First-principles data

Crystal; Space group; System; Method; Remark; Result
Pt3PdGe2; Pmc21, No. 26; neutral vacancy on the platinum sublattice (V_Pt) (site 3 of 3), 24-atom supercell; DFT-PBEsol; -; density of states within about 0.4 eV of the Fermi level 0.223 states/eV per atom
ZnCu2SiSe3Te; Cm, No. 8; mercury substitutional on copper (Hg_Cu), on 1 of 8 sublattice sites; DFT-r2SCAN; -; "lattice constant a 8.074 Å; lattice constant b 8.099 Å; lattice constant c 6.934 Å; mean distance from the doped site to its 4 nearest neighbours 2.681 Å; change in volume per atom 3.230 %"
Al3Ti4; -; (0001) thin film, t ≈ 11 Å, outermost Al atoms replaced with Si; PBEsol+DMFT; -; calculated band gap 0.00 eV
InAl4P4Sb; R3m; neutral P vacancy (site 1 of 4), 40-atom cell; DFT-HSE06; doubtful; "net spin moment of the cell 0.500 μB; largest spin moment on one atom 0.066 μB"
Ga4PtIr3Sr2; P-4m2, No. 115; silicon substitutional on gallium (Si_Ga) (site 1 of 3), on 1 of 16 sublattice sites; DFT-HSE06; -; density of states within about 0.4 eV of the Fermi level 0.299 states/eV per atom
ZrSc2Ba3O9; P-3m1, No. 164; yttrium substitutional on scandium (Y_Sc), on 1 of 4 sublattice sites; DFT-HSE06; doubtful: it includes the strain energy of another functional's geometry; substitution energy 0.66 eV
Sc2H2ClBr3; P3m1; neutral Sc vacancy (site 1 of 2), 32-atom cell; DFT (LDA); -; calculated gap between filled and empty levels 0.199 eV
MoLu2O6; I-42m, No. 121; -; DFT-r2SCAN; -; mean electron mass 2.64 electron masses